1. L10 PtZn (space group P4/mmm, #123), (110) face, 12.2 Å film: LDA electron work function 4.81 eV
2. hcp Pt (space group P63/mmc), (10-10) surface, 12.0 Å film: GGA-PBE electron work function 5.58 eV [experiment: Pt (Fm-3m): work function 5.4 eV (approximate)]
3. WSi2, (110) film, about 11 Å thick, with Nb for the outermost W: GGA-PBE electron work function 3.49 eV
4. AgCuAl2 (space group Cm, #8), (010) face, 5.9 Å film: PBE+D3(BJ) electron work function 4.06 eV
5. NiFe, (110) slab, about 9 Å thick ({100} on the underlying cubic axes): optB86b-vdW electron work function 4.78 eV
6. Ag3In, (111) slab, about 10 Å thick, with Cd for the outermost Ag: PBE+D3(BJ) electron work function 3.92 eV
7. C54 TiGe2 (space group Fddd), (010) surface, 8.5 Å film: GGA-PBE electron work function 4.51 eV
8. BiSb3Se4Te2, neutral Va_Sb (site 3 of 3) in a sheet, 20-atom cell: GGA-PBEsol (remark: doubtful) electron work function 5.60 eV
9. CoCu (space group P-3m1), (10-10) surface, 8.6 Å film: GGA-PBE electron work function 4.13 eV
10. NbAl12 (space group Im-3, #204), (001) face, 3.8 Å film: LDA electron work function 4.17 eV
11. CoNiSi2 (space group Pmc21, #26), (110) face, 11.0 Å film: GGA-PBE electron work function 4.50 eV
12. Mo3WSi8 (space group Immm, #71), (010) face, 7.8 Å film: GGA-PBE electron work function 4.52 eV